DFT results

the reaction NH* → H* + N* on Al/Co-terminated CoAl(110) precovered with 6.6 AlCl per nm², 0.91 nm² cell | harmonic transition-state theory on rev-vdW-DF2 (remark: this method missed its lab check on clean surfaces' barriers; the barrier may be too high, as the path starts above the reactants' lowest state; the layer rearranges into a higher form than its reference, and a lower one may exist) | 200 °C forward rate constant, log10(k/s⁻¹) -4.0 | 300 °C forward rate constant, log10(k/s⁻¹) -0.9 | 400 °C forward rate constant, log10(k/s⁻¹) 1.2 | base-10 logarithm of the per-site reverse rate constant in s⁻¹ at 300 °C and unit coverages -2.0
amorphous gallium zinc oxide with an atomic Ga:Zn ratio of 2:1, Zn atom (bonded to 3 O; to 4 O without the defect; 2.48 Å from the defect) at an O vacancy with one H 3.0 Å away (charge -1; as H on metal; the missing O was bonded to 2 Ga and 2 Zn; the metals nearest to the vacant site are Ga at 1.1 Å, Ga at 1.7 Å, Zn at 2.5 Å, Ga at 3.2 Å and Zn at 3.4 Å) | HSE06 on r2SCAN geometries (remark: such values missed their lab check; a learned potential made the glass; metals trap two of the electrons; includes a lasting rearrangement of the glass) | ⁶⁷Zn quadrupolar coupling constant C_Q 43.2 MHz
(100)-oriented LiF surface, ligand transfer F* + SiHCl3 → Cl* + SiHFCl2, which hands Cl to a top Li atom (originally bonded to 5 F), 1.18 nm² cell | r2SCAN+rVV10 (remark: this method missed its lab check on barriers; the saddle may be that of another motion) | activation barrier relative to the adsorbed state 0.82 eV | transition-state energy relative to the separated reactants 0.43 eV | E_a,rev (from the adsorbed products) 1.09 eV | overall activation barrier including product desorption (maximum energy increase from any state to a subsequent one) 0.82 eV
amorphous indium zinc oxide with an atomic In:Zn ratio of 5:1, In atom (bonded to 5 O; 3.68 Å from the defect) at an O vacancy (charge +2; the missing O was bonded to 4 In; nearest metals In at 2.3 Å, In at 2.7 Å, In at 2.7 Å, In at 2.8 Å and In at 3.4 Å) | r2SCAN (remark: such values missed their lab check, which had only other elements; a learned potential made the glass) | C_Q(¹¹⁵In) -264 MHz | EFG tensor asymmetry 0.31
3C-SiC (space group F-43m), interstitial Si, 3C polytype, charge +3, spin 1/2, about C3v symmetry, nucleus: Si with 4 C at 1.82 to 1.83 Å and 6 Si at 2.38 to 2.40 Å, part of the defect and with the most spin | r2SCAN on HSE06 geometries (remark: the cell is far too small for this state) | spin density integrated over the atom's Voronoi cell 0.033 electrons
hydroxylated (101) surface of α-cristobalite SiO₂, 4.9 OH nm⁻², all single silanols, reaction O-H* + Mn(iPr-amd)2 → O-Mn(iPr-amd)* + HiPr-amd (first ligand exchange; iPr-amd = N,N'-diisopropylacetamidinato), 1.63 nm² cell | transition-state theory on rev-vdW-DF2//r2SCAN+rVV10 (remark: r2SCAN+rVV10 missed its lab check on barriers; a lower path may exist; a second program differs on some of this step's energies; the products lie above the transition state) | log10 of the rate constant in s⁻¹ from the adsorbed state at 100 °C 11.0 | log10 of the rate constant in s⁻¹ from the adsorbed state at 200 °C 11.4 | log10 of the rate constant in s⁻¹ from the adsorbed state at 300 °C 11.6 | log10 of the rate constant in s⁻¹ from the adsorbed state at 400 °C 11.8
Si(100)-(2×1), with one H on each dimer atom, reaction Si-H* + Ge2H6 → Si-GeH3* + GeH4 (ligand exchange on a hydrogen-ended surface; GeH3 = germyl), 1.18 nm² cell | HSE06-D3(BJ)//r2SCAN+rVV10 (remark: not checked against measurements) | adsorption energy prior to reaction (negative values indicate binding) -0.54 eV | overall reaction energy ΔE (isolated reactants → isolated products) 1.12 eV | overall reaction energy at the most favourable site found (isolated reactants → isolated products) -0.27 eV | energy of the adsorbed products relative to the separated reactants, prior to desorption 0.87 eV | energy change on desorption of the product molecule (adsorbed → gas) 0.25 eV
alpha-quartz germania (space group P3₁21), substitutional S on the O site, net spin 0 μB at charge +2 and 1 μB at charge +1, in a metastable form at charge +2 | HSE06 (remark: the same atoms are lower as another defect) | E(+2/+1) - E_VBM 1.17 eV | E_CBM - E(+2/+1) 4.42 eV
α-aluminum oxide (space group R3̄c), defect pair of substitutional Zn on the Al site and substitutional C on the O site, charge +1, C1 symmetry | HSE06 at r2SCAN's lattice | average distance between the defect C atom and 2 neighboring O atoms 1.530 Å
elementary step AlHBr₂* → AlHBr* + Br* on D0₂₃-type ZrAl₃(110) with Al termination | RPBE//rev-vdW-DF2 | energy barrier for the surface reaction from the adsorbed initial state 0.22 eV | transition-state level on the energy profile, with the gas-phase reactant as zero -1.41 eV
NH₃* → NH₂* + H* on Rh(111) precovered with 11.9 O/nm², 1.01 nm² cell | harmonic transition-state theory on RPBE//rev-vdW-DF2 | 200 °C forward rate constant, log10(k/s⁻¹) -8.0 | 300 °C forward rate constant, log10(k/s⁻¹) -4.3 | 400 °C forward rate constant, log10(k/s⁻¹) -1.6 | base-10 logarithm of the per-site reverse rate constant in s⁻¹ at 300 °C and unit coverages 9.0 | log₁₀ of the reaction probability per gas-surface collision at 300 °C, without blocking by the layer -13.9
hydroxyl-covered hexagonal La₂O₃(0001) bearing 10.0 OH groups per square nanometer, surface O atom (bonded to 2 La, and to Ta of the adsorbate; level with the adsorbate-free surface's top heavy atom) beside the adsorbed product of the step O-H* + O-Ta(NMe2)4* → (O)2Ta(NMe2)3* + HNMe2 (earlier: Ta(NMe2)5 binds at O-H and loses NMe2 as HNMe2), coverage 0.83 per nm² | r2SCAN ΔSCF on r2SCAN+rVV10 geometries (remark: its lab check passed, but had no case like this; one of several forms of this termination; the surface is metastable, as it has a lower form; the product may have lower forms; a little less sure, as it converged slowly) | E_B(O 1s) (adsorbate-free surface E_vac = 0, calibrated to one experimental line) 532.70 eV
surface reaction of adsorbed AlH(CH₃)₂Cl with adsorbed Cu, giving adsorbed Al(CH₃)₂Cl and CuH, on the mixed Al/Cu-terminated (101) face of θ-CuAl₂ | harmonic transition-state theory on optB88-vdW//rev-vdW-DF2 (remark: the same calculation in rev-vdW-DF2 missed its lab check on barriers; a bond is so stretched that an adsorbate may be little more than its pieces; the saddle has no imaginary mode on a rigid slab) | log10 of the site-normalized forward rate constant in s⁻¹ at unit coverages, 200 °C 9.3 | log10 of the site-normalized forward rate constant in s⁻¹ at unit coverages, 300 °C 9.9 | log10 of the site-normalized forward rate constant in s⁻¹ at unit coverages, 400 °C 10.3
cubic boron arsenide (space group F4̄3m), substitutional Cl on the As site, charge +2, no free-carrier scattering, 1e20 defects/cm³ | r2SCAN + T-matrix and Boltzmann transport (remark: this method missed its lab check on dopants that give free carriers; rough, as an atom is too loosely held to be harmonic) | lattice thermal conductivity reduction at 300 K 94 % | thermal resistivity increment ΔW (300 K) 11 m K/kW
clean (110) surface of molybdenum, band of the rock of CH3 bonded to N (2 modes per cell) at the reacting site after the step NMe2* → NMe* + CH3* (earlier: NMe2 is adsorbed alone), 1.1 nm² cell | rev-vdW-DF2 (remark: not checked against measurements; the product may have lower forms) | IR intensity per cell from the dynamic dipole normal to the surface 0.0 km/mol
clean (111) surface of platinum, surface Pt atom (bonded to 9 Pt, and to C and W of the adsorbate; 0.2 Å above the adsorbate-free surface's top heavy atom) beside the adsorbed product of the step W(CO)5* → W(CO)4* + CO* (earlier: W(CO)6 dissociates at its bond to CO), coverage 0.94 per nm² | PBEsol ΔSCF on r2SCAN+rVV10 geometries (remark: its lab check passed, but had no case like this; the program warned about the relaxation's electronic state; the product may have lower forms) | binding energy of the Pt 4f7/2 photoemission line (zero at the Fermi level, calibrated using one measured line) 71.08 eV | Pt 4f7/2 chemical shift referenced to the substrate's own Pt 4f7/2 line 0.01 eV